Simulation summary

low-density amorphous structure of InGaZnO4 at 4.75 grams per cubic centimetre, In atom (bonded to 5 O at 2.03 to 2.21 Å), quenched, defect-free, sample ID 8
functional: LAK on r²SCAN geometries
remark: such values missed their lab check, which had only other elements; a learned potential made the glass
¹¹⁵In NQCC (C_Q): -268 MHz

non-crystalline In–Ga–Zn oxide with [In]:[Ga]:[Zn] = 5:1:6, In atom (bonded to 6 O; 2.51 Å from the defect) at interstitial H (charge +1; as a hydroxyl; nearest metals Zn at 2.4 Å, Zn at 2.5 Å, In at 2.5 Å, Zn at 2.5 Å and Ga at 2.6 Å)
functional: LAK on r²SCAN geometries
remark: such values missed their lab check, which had only other elements; a learned potential made the glass
¹¹⁵In NQCC (C_Q): -229 MHz

non-crystalline In–Ga–Zn oxide with [In]:[Ga]:[Zn] = 4:2:3, In atom (neighbours O at 2.15, 2.17, 2.27, 2.28 and 2.31 Å; H at 1.80 Å; nearest metal In at 3.04 Å; 1.8 Å from the defect) at interstitial H (charge -1; as H on metal; nearest metals In at 1.8 Å, Zn at 2.3 Å, In at 2.8 Å, Zn at 3.0 Å and Zn at 3.1 Å)
functional: LAK on r²SCAN geometries
remark: such values missed their lab check, which had only other elements; a learned potential made the glass; usually not the lowest form at this charge; the sign means little, as η is near 1
¹¹⁵In NQCC (C_Q): 230 MHz
quadrupole asymmetry parameter η: 0.91

non-crystalline In–Ga–Zn oxide with [In]:[Ga]:[Zn] = 10:1:1, In atom (bonded to 6 O; 2.68 Å from the defect) at interstitial H (charge +1; as a hydroxyl; nearest metals Zn at 2.4 Å, In at 2.6 Å, Ga at 2.6 Å, In at 2.7 Å and In at 2.8 Å)
functional: r2SCAN meta-GGA
remark: such values missed their lab check, which had only other elements; a learned potential made the glass
¹¹⁵In NQCC (C_Q): 158 MHz
quadrupole asymmetry parameter η: 0.71

amorphous In-Ga-Zn oxide (In:Ga:Zn = 3:1:1), In atom (bonded to 5 O; to 6 O without the defect; 2.65 Å from the defect) at an O vacancy (charge +2; the missing O was bonded to 4 In; nearest metals In at 2.4 Å, Ga at 2.4 Å, In at 2.6 Å, In at 2.7 Å and In at 2.7 Å)
functional: LAK on r²SCAN geometries
remark: such values missed their lab check, which had only other elements; a learned potential made the glass; the structure isn't a minimum in HSE06
¹¹⁵In NQCC (C_Q): 202 MHz

amorphous In-Ga-Zn oxide (In:Ga:Zn = 3:1:2), In atom (bonded to 5 O; to 6 O without the defect; 2.41 Å from the defect) at interstitial H (charge -1; as a hydroxyl; nearest metals In at 2.3 Å, In at 2.4 Å, In at 2.4 Å, In at 2.8 Å and In at 2.9 Å)
functional: LAK on r²SCAN geometries
remark: such values missed their lab check, which had only other elements; a learned potential made the glass; it may ionize in a larger cell; metals trap two of the electrons, and in HSE06 such forms are almost never as stable as charge +1
¹¹⁵In NQCC (C_Q): 212 MHz

non-crystalline In–Ga–Zn oxide with [In]:[Ga]:[Zn] = 5:1:3, In atom (bonded to 5 O; 2.12 Å from the defect) at an O vacancy (charge +2; the missing O was bonded to 3 In; nearest metals In at 2.1 Å, In at 2.4 Å, In at 2.5 Å, Ga at 3.1 Å and Zn at 3.5 Å)
functional: r2SCAN meta-GGA
remark: such values missed their lab check, which had only other elements; a learned potential made the glass
¹¹⁵In NQCC (C_Q): -130 MHz
quadrupole asymmetry parameter η: 0.40

non-crystalline In–Ga–Zn oxide with [In]:[Ga]:[Zn] = 4:1:1, In atom (bonded to 5 O; 2.89 Å from the defect) at interstitial H (charge -1; as a hydroxyl; nearest metals In at 2.4 Å, In at 2.5 Å, In at 2.8 Å, In at 2.9 Å and In at 2.9 Å)
functional: r2SCAN meta-GGA
remark: such values missed their lab check, which had only other elements; a learned potential made the glass; it may ionize in a larger cell; metals trap two of the electrons, and in HSE06 such forms are almost never as stable as charge +1; includes a lasting rearrangement of the glass; the sign means little, as η is near 1
¹¹⁵In NQCC (C_Q): -304 MHz
quadrupole asymmetry parameter η: 0.95

non-crystalline In–Ga–Zn oxide with [In]:[Ga]:[Zn] = 2:1:1, In atom (bonded to 5 O; 3.33 Å from the defect) at interstitial H (charge -1; as H on metal; nearest metals In at 1.9 Å, In at 2.0 Å, Ga at 3.2 Å, Ga at 3.3 Å and In at 3.3 Å)
functional: LAK on r²SCAN geometries
remark: such values missed their lab check, which had only other elements; a learned potential made the glass; usually not the lowest form at this charge
¹¹⁵In NQCC (C_Q): -72 MHz

a-In-Ga-O (cation ratio In:Ga = 3:1), In atom (bonded to 5 O; 3.75 Å from the defect) at an O vacancy holding one H (charge +1; as H on metal; the missing O was bonded to 2 In and 1 Ga; nearest metals Ga at 1.8 Å, In at 2.6 Å, In at 2.6 Å, Ga at 2.9 Å and In at 3.6 Å)
functional: r2SCAN meta-GGA
remark: such values missed their lab check, which had only other elements; a learned potential made the glass; the sign means little, as η is near 1
¹¹⁵In NQCC (C_Q): 328 MHz
quadrupole asymmetry parameter η: 0.91

amorphous form of In2O3, In atom (bonded to 5 O; 3.25 Å from the defect) at interstitial H (charge +1; as a hydroxyl; nearest metals In at 2.6 Å, In at 2.6 Å, In at 2.7 Å, In at 3.1 Å and In at 3.3 Å)
functional: HSE06 on r²SCAN geometries
remark: such values missed their lab check, which had only other elements; a learned potential made the glass
¹¹⁵In NQCC (C_Q): -124 MHz

amorphous In-Zn oxide (In:Zn = 1:1), In atom (with a share of the trapped electrons; neighbours O at 2.16, 2.17 and 2.25 Å; nearest metal In at 2.93 Å; 4.36 Å from the defect) at interstitial H (charge -1; as a hydroxyl; nearest metals Zn at 2.5 Å, In at 2.6 Å, In at 2.7 Å, Zn at 2.8 Å and In at 2.8 Å)
functional: HSE06 on r²SCAN geometries
remark: such values missed their lab check, which had only other elements; a learned potential made the glass; it may ionize in a larger cell; metals trap two of the electrons, and in HSE06 such forms are almost never as stable as charge +1; includes a lasting rearrangement of the glass
¹¹⁵In NQCC (C_Q): 249 MHz
quadrupole asymmetry parameter η: 0.68

a-In-Zn-O (cation ratio In:Zn = 1:2), In atom (bonded to 6 O; 2.81 Å from the defect) at interstitial H (charge +1; as a hydroxyl; nearest metals Zn at 2.4 Å, Zn at 2.6 Å, Zn at 2.6 Å, In at 2.7 Å and In at 2.8 Å)
functional: r2SCAN meta-GGA
remark: such values missed their lab check, which had only other elements; a learned potential made the glass
¹¹⁵In NQCC (C_Q): -260 MHz
quadrupole asymmetry parameter η: 0.63